Simulation summary

AuTe2Se in C2/m by r2SCAN+rVV10 -> spectral width of the indefinite-permittivity range 0.00 eV, ⟨ε2^inter⟩ (800–2500 nm) 55
Ba4As2P in I-42d by r2SCAN+rVV10 -> average QTAIM charge of Ba 1.27 e, average QTAIM charge of As -1.67 e, average QTAIM charge of P -1.74 e
Cs2U3RuO12 in R-3m by r2SCAN shifted to the HSE06 gap -> n⊥c (λ = 589 nm) 2.29, refractive index for 589 nm light polarised parallel to the c-axis 2.44
FeCu2 in I4/mmm by DFT-r2SCAN -> CIELAB lightness L* 77, a* value 0.00, color parameter b* 5, chroma C* 5